BaPb(BO₃)₂ [R3̄, No. 148]; r2SCAN; formation energy: -2.32 eV/atom
KTlFe2O4 [R-3], temperature: 800; PET-OMat, by classical dynamics at 300 K; linear thermal expansion coefficient at 300 K from molecular dynamics with a universal interatomic potential: 22.2 ppm/°C